Simulation summary

We ran r2SCAN+SOC on K<sub>3</sub>OAt (No. 221) and found that its valence-band split-off energy is 0.047 eV, its valence-band spin splitting is 0.00 meV, its linear-in-k valence-band spin-splitting parameter is 0.00 eV Å, its conduction-band spin splitting is 0.00 meV and its conduction-band spin-splitting coefficient α is 0.00 eV Å.